First-principles data

At the r²SCAN level, Ca2ErCuH2 [P4mm] shows a V/N of 19.9 Å3/atom.